Within PBEsol (partly with r²SCAN force constants) + T-matrix and Boltzmann transport, Be on a lattice site in Si (charge -2, no free-carrier scattering, 1e20 defects/cm³) (remark: the same calculation in r2SCAN missed its lab check on dopants that give free carriers) is found to have an average phonon-defect scattering rate at 1 THz of 0.042 ns⁻¹, an average phonon-defect scattering rate at 1.5 THz of 0.22 ns⁻¹, an average phonon-defect scattering rate at 2 THz of 0.71 ns⁻¹, an average phonon-defect scattering rate at 3 THz of 7.3 ns⁻¹, an average phonon-defect scattering rate at 4 THz of 24 ns⁻¹ and an average phonon-defect scattering rate at 6 THz of 27 ns⁻¹.

Au replacing Si in 3C-CSi [No. 216] (neutral, 3 unpaired electrons, 1e20 defects/cm³) was studied in HSE06 (partly with r²SCAN force constants) + T-matrix and Boltzmann transport (remark: the same calculation in r2SCAN missed its lab check; leaves out scattering by the defect's spin or reorientation; from a small supercell, whose images affect the defect strongly), where its average phonon-defect scattering rate at 2 THz equals 8.2 ns⁻¹, its average phonon-defect scattering rate at 3 THz equals 1200 ns⁻¹, its average phonon-defect scattering rate at 4 THz equals 83 ns⁻¹, its average phonon-defect scattering rate at 6 THz equals 39 ns⁻¹, its average phonon-defect scattering rate at 8 THz equals 66 ns⁻¹ and its average phonon-defect scattering rate at 12 THz equals 99 ns⁻¹.

Within r²SCAN + T-matrix and Boltzmann transport, Mo on B's site in cubic BAs [F-43m] (charge +1, 2 unpaired electrons, no free-carrier scattering, 1e20 defects/cm³) (remark: this method missed its lab check on dopants that give free carriers; leaves out scattering by the defect's spin or reorientation) is found to have an average phonon-defect scattering rate at 1.5 THz of 1.6 ns⁻¹, an average phonon-defect scattering rate at 2 THz of 11 ns⁻¹, an average phonon-defect scattering rate at 3 THz of 140 ns⁻¹, an average phonon-defect scattering rate at 4 THz of 100 ns⁻¹, an average phonon-defect scattering rate at 6 THz of 81 ns⁻¹ and an average phonon-defect scattering rate at 8 THz of 50 ns⁻¹.

S replacing P in zincblende BP [No. 216] (charge +1, no free-carrier scattering, 1e20 defects/cm³) was studied in r²SCAN + T-matrix and Boltzmann transport (remark: this method missed its lab check on dopants that give free carriers), where its average phonon-defect scattering rate at 1.5 THz equals 0.0021 ns⁻¹, its average phonon-defect scattering rate at 2 THz equals 0.0066 ns⁻¹, its average phonon-defect scattering rate at 3 THz equals 0.034 ns⁻¹, its average phonon-defect scattering rate at 4 THz equals 0.11 ns⁻¹, its average phonon-defect scattering rate at 6 THz equals 0.65 ns⁻¹ and its average phonon-defect scattering rate at 8 THz equals 3.3 ns⁻¹.

Within r²SCAN + T-matrix and Boltzmann transport, Sb replacing Ga in AsGa (charge +1, 1 unpaired electron, no free-carrier scattering, 1e20 defects/cm³) (remark: this method missed its lab check on dopants that give free carriers; the defect's scattering is probably a little low; leaves out scattering by the defect's spin or reorientation) is found to have an average phonon-defect scattering rate at 0.5 THz of 0.30 ns⁻¹, an average phonon-defect scattering rate at 1 THz of 13 ns⁻¹, an average phonon-defect scattering rate at 1.5 THz of 210 ns⁻¹, an average phonon-defect scattering rate at 2 THz of 81 ns⁻¹, an average phonon-defect scattering rate at 3 THz of 42 ns⁻¹ and an average phonon-defect scattering rate at 4 THz of 10 ns⁻¹.

Mg replacing In in GaInO4Zn [No. 160] (ordered model, charge +1, no free-carrier scattering, 1e20 defects/cm³) was studied in HSE06 (partly with r²SCAN force constants) + T-matrix and Boltzmann transport (remark: the same calculation in r2SCAN missed its lab check on dopants that give free carriers; the defect's scattering is probably a little low; the real, disordered material conducts heat much less well), where its average phonon-defect scattering rate at 0.5 THz equals 0.065 ns⁻¹, its average phonon-defect scattering rate at 1 THz equals 1.0 ns⁻¹, its average phonon-defect scattering rate at 1.5 THz equals 6.1 ns⁻¹, its average phonon-defect scattering rate at 2 THz equals 17 ns⁻¹, its average phonon-defect scattering rate at 3 THz equals 63 ns⁻¹ and its average phonon-defect scattering rate at 4 THz equals 97 ns⁻¹.

Within r²SCAN + T-matrix and Boltzmann transport, Zr on Ga's site in wurtzite GaN [P63mc] (charge +1, no free-carrier scattering, 1e20 defects/cm³) (remark: this method missed its lab check on dopants that give free carriers; the defect's scattering is probably a little low) is found to have an average phonon-defect scattering rate at 1 THz of 0.095 ns⁻¹, an average phonon-defect scattering rate at 1.5 THz of 0.51 ns⁻¹, an average phonon-defect scattering rate at 2 THz of 1.8 ns⁻¹, an average phonon-defect scattering rate at 3 THz of 16 ns⁻¹, an average phonon-defect scattering rate at 4 THz of 59 ns⁻¹ and an average phonon-defect scattering rate at 6 THz of 19 ns⁻¹.

Within PBEsol (partly with r²SCAN force constants) + T-matrix and Boltzmann transport, Cl on O's site in β-Ga2O3 [C2/m] (threefold (two octahedral Ga neighbors) O site, charge +1, no free-carrier scattering, 1e20 defects/cm³) (remark: the same calculation in r2SCAN missed its lab check on dopants that give free carriers; the defect's scattering is probably a little low) is found to have an average phonon-defect scattering rate at 1.5 THz of 1.2 ns⁻¹, an average phonon-defect scattering rate at 2 THz of 6.1 ns⁻¹, an average phonon-defect scattering rate at 3 THz of 52 ns⁻¹, an average phonon-defect scattering rate at 4 THz of 56 ns⁻¹ and an average phonon-defect scattering rate at 6 THz of 66 ns⁻¹.

Ti on Sn's site in rutile SnO2 [P42/mnm] (neutral, 1e20 defects/cm³) was studied in r²SCAN + T-matrix and Boltzmann transport (remark: this method missed its lab check), where its average phonon-defect scattering rate at 1.5 THz equals 0.34 ns⁻¹, its average phonon-defect scattering rate at 2 THz equals 1.0 ns⁻¹, its average phonon-defect scattering rate at 3 THz equals 7.2 ns⁻¹, its average phonon-defect scattering rate at 4 THz equals 14 ns⁻¹, its average phonon-defect scattering rate at 6 THz equals 41 ns⁻¹ and its average phonon-defect scattering rate at 8 THz equals 81 ns⁻¹.

Interstitial H in β-Si3N4 [P63/m] (charge -1, no free-carrier scattering, 1e20 defects/cm³) was studied in r²SCAN + T-matrix and Boltzmann transport (remark: this method missed its lab check on dopants that give free carriers; the defect's scattering is probably a little low; this method makes the pure crystal's conductivity far too high), where its average phonon-defect scattering rate at 2 THz equals 0.31 ns⁻¹, its average phonon-defect scattering rate at 3 THz equals 3.0 ns⁻¹, its average phonon-defect scattering rate at 4 THz equals 4.6 ns⁻¹, its average phonon-defect scattering rate at 6 THz equals 34 ns⁻¹, its average phonon-defect scattering rate at 8 THz equals 64 ns⁻¹ and its average phonon-defect scattering rate at 12 THz equals 79 ns⁻¹.

A vacancy on O's site in bixbyite In2O3 [Ia-3] (neutral, 1e20 defects/cm³) was studied in r²SCAN + T-matrix and Boltzmann transport (remark: this method missed its lab check; a lower structure may have been missed; this charge state may not be the stable one), where its average phonon-defect scattering rate at 0.5 THz equals 0.091 ns⁻¹, its average phonon-defect scattering rate at 1 THz equals 1.9 ns⁻¹, its average phonon-defect scattering rate at 1.5 THz equals 21 ns⁻¹, its average phonon-defect scattering rate at 2 THz equals 150 ns⁻¹, its average phonon-defect scattering rate at 3 THz equals 73 ns⁻¹ and its average phonon-defect scattering rate at 4 THz equals 58 ns⁻¹.

Within PBEsol (partly with r²SCAN force constants) + T-matrix and Boltzmann transport, Au on a lattice site in diamond (C) (charge -1, 2 unpaired electrons, no free-carrier scattering, 1e20 defects/cm³) (remark: the same calculation in r2SCAN missed its lab check on dopants that give free carriers; leaves out scattering by the defect's spin or reorientation; rough, as its spin state depends on the k-points) is found to have an average phonon-defect scattering rate at 4 THz of 83 ns⁻¹, an average phonon-defect scattering rate at 6 THz of 88 ns⁻¹, an average phonon-defect scattering rate at 8 THz of 97 ns⁻¹, an average phonon-defect scattering rate at 12 THz of 240 ns⁻¹, an average phonon-defect scattering rate at 16 THz of 170 ns⁻¹ and an average phonon-defect scattering rate at 24 THz of 130 ns⁻¹.

Ge replacing In in InP (charge +1, no free-carrier scattering, 1e20 defects/cm³) was studied in r²SCAN + T-matrix and Boltzmann transport (remark: this method missed its lab check on dopants that give free carriers; the defect's scattering is probably a little low), where its average phonon-defect scattering rate at 0.5 THz equals 0.018 ns⁻¹, its average phonon-defect scattering rate at 1 THz equals 0.43 ns⁻¹, its average phonon-defect scattering rate at 1.5 THz equals 5.1 ns⁻¹, its average phonon-defect scattering rate at 2 THz equals 27 ns⁻¹ and its average phonon-defect scattering rate at 3 THz equals 70 ns⁻¹.

Na replacing Zn in OZn (charge -1, no free-carrier scattering, 1e20 defects/cm³) was studied in r²SCAN + T-matrix and Boltzmann transport (remark: this method missed its lab check on dopants that give free carriers; the defect's scattering is probably a little low; the longest shear waves are probably too slow), where its average phonon-defect scattering rate at 0.5 THz equals 0.041 ns⁻¹ and its average phonon-defect scattering rate at 1 THz equals 0.48 ns⁻¹.

Within PBEsol (partly with r²SCAN force constants) + T-matrix and Boltzmann transport, interstitial Mn in wurtzite AlN [P63mc] (charge +1, no free-carrier scattering, 1e20 defects/cm³) (remark: the same calculation in r2SCAN missed its lab check on dopants that give free carriers; the defect's scattering is probably a little low) is found to have an average phonon-defect scattering rate at 2 THz of 0.78 ns⁻¹, an average phonon-defect scattering rate at 3 THz of 4.1 ns⁻¹, an average phonon-defect scattering rate at 4 THz of 13 ns⁻¹, an average phonon-defect scattering rate at 6 THz of 57 ns⁻¹, an average phonon-defect scattering rate at 8 THz of 97 ns⁻¹ and an average phonon-defect scattering rate at 12 THz of 120 ns⁻¹.

In on Ge's site in rutile GeO2 [P42/mnm] (charge -1, no free-carrier scattering, 1e20 defects/cm³) was studied in PBEsol (partly with r²SCAN force constants) + T-matrix and Boltzmann transport (remark: the same calculation in r2SCAN missed its lab check on dopants that give free carriers; the defect's scattering is probably a little low), where its average phonon-defect scattering rate at 1.5 THz equals 0.50 ns⁻¹, its average phonon-defect scattering rate at 2 THz equals 2.0 ns⁻¹, its average phonon-defect scattering rate at 3 THz equals 95 ns⁻¹, its average phonon-defect scattering rate at 4 THz equals 83 ns⁻¹, its average phonon-defect scattering rate at 6 THz equals 76 ns⁻¹ and its average phonon-defect scattering rate at 8 THz equals 100 ns⁻¹.